First-principles data

Task: estimate the rev-vdW-DF2//r²SCAN+rVV10 result for the reaction Zn(NMe3)2* + 2 F* → Zn vacancy + ZnF2(NMe3)2(g) at a top Zn atom (originally bonded to 5 F) on ZnF2(110) (1.65 nm² cell) (remark: not checked against measurements; a state may be metastable).
Answer: energy cost of releasing the etch product from the surface into the gas phase 2.56 eV

Task: estimate the ωB97M-V/SMD//B3LYP-D4 result for the first transition state of Si-O bond breaking in the wet etching of SiO₂ by aqueous OH⁻ (cluster model Si(OSiH₃)F₂-OSiH₃) (no further explicit waters, etchant at 1 mol/L, associative path; at this point: Si-O forms).
Answer: Wiberg bond index (WBI) for the Si-O bond to the departing group 0.76, partial charge on the central Si from IAO population analysis 2.04 e, IAO charge on the leaving O -1.01 e and WBI(Si–O, forming) 0.13

Q: What does LAK on r²SCAN geometries give for a Zn atom (bonded to 4 O; 3.68 Å from the defect) at interstitial H (charge -1; as H on metal; nearest metals Zn at 1.6 Å, Zn at 1.8 Å, Zn at 2.7 Å, Zn at 3.0 Å and Ga at 3.1 Å) in amorphous phase of In-Ga-Zn-O with 1:1:4 cation stoichiometry (remark: such values missed their lab check; a learned potential made the glass; usually not the lowest form at this charge; the sign means little, as η is near 1)?
A: The C_Q (e²qQ/h) of ⁶⁷Zn is 18.9 MHz.

Q: What does rev-vdW-DF2 give for the band of the Si-O stretch of O bonded to Ga and Si (one mode per cell) at the reacting site before the step O-Si(SiCl3)Cl2* + H2O → O-Si(SiCl3)Cl(OH)* + HCl (earlier: Si2Cl6 binds at O-H and loses Cl as HCl; SiCl3 = trichlorosilyl) on InGaZnO₄ (amorphous, surface OH: 6.9 nm⁻²) (1.2 nm² cell) (remark: not checked against measurements; one small patch, and a learned potential made the glass)?
A: The IR band intensity per simulation cell (electric field along the surface normal) is 35 km/mol.

Task: estimate the rev-vdW-DF2//r²SCAN+rVV10 result for the etch step *OH + *OH → *O + H2O(g) (H2O forming from OH and a neighbouring OH; once the site has reacted with 2 HCl) on (110)-oriented IrO₂ with a clean surface (1.20 nm² cell) (remark: not checked against measurements; a better way to the gas may need less; a structure isn't fully relaxed; its electronic state is in doubt).
Answer: energy of the desorbed gaseous product relative to its adsorbed state 1.94 eV

Task: estimate the r²SCAN molecular dynamics result for one impact of a neutral 25 eV F atom on fluorinated monoclinic HfO2(-111), with 18.3 F per nm² (incident along the normal, aimed at a point 0.1 Å from the highest Hf atom, on a line that passes 0.54 Å from F 1.8 Å above the top and 0.10 Å from Hf at the top, slab at 0 K, depths below the host's highest atom, negative above it) (remark: one trajectory, not a mean).
Answer: nearest-neighbor distance dNN of the projectile at 0.6 fs 2.81 Å, nearest-neighbor distance dNN of the projectile at 4.5 fs 2.20 Å, nearest-neighbor distance dNN of the projectile at 8.5 fs 1.60 Å, nearest-neighbor distance dNN of the projectile at 12.9 fs 1.13 Å, nearest-neighbor distance dNN of the projectile at 14.4 fs 1.11 Å and nearest-neighbor distance dNN of the projectile at 19.7 fs 1.66 Å

Q: What does RPBE//rev-vdW-DF2 give for Si₂H₆ adsorbed on a CoSi₂(111) slab, Si-terminated and precovered with 2.7 Cp per nm² (1.49 nm² cell) (remark: the same calculation in rev-vdW-DF2 missed its lab check on clean surfaces; the search may have missed a lower arrangement of the layer; the clean surface's cell may differ in width)?
A: The adsorption energy penalty vs. the clean surface (positive = weaker binding) is 0.06 eV.

Q: What does RPBE give for a single Co adatom on Mo(110) with Bi in a quarter of its top layer (remark: the same calculation in r2SCAN+rVV10 missed its lab check on metal adatoms; the adatom is metastable, as it's lower once it enters or rearranges the surface; functionals disagree on its spin; the added element's arrangement is assumed)?
A: The ΔE_ads from the free atom (negative = exothermic) is -3.181 eV.